Calculated properties

| compound | system | theory | remark | ¹⁷O nuclear quadrupole coupling e²Qq/h [MHz] |
|---|---|---|---|---|
| bixbyite indium oxide | Nᵢ center, charge +1, spin 1, about C1 symmetry, nucleus: O with 4 In at 2.17 to 2.23 Å, 2.72 Å from the atom with the most spin | PBEsol on HSE06 geometries | the sign means little, as η is near 1 | -1.33 |